formula, system, method, remark, eQV_zz/h (⁶⁷Zn) [MHz]
wurtzite ZnO, "point defect C_O, charge +1, spin 3/2, about C3v symmetry, nucleus: Zn with 4 O at 1.96 to 1.99 Å, 3.81 Å from the atom with the most spin, mean of 6 alike", DD-PBE0 on HSE06 geometries, "this charge is never the stable one; the sign means little, as η is near 1", 3.99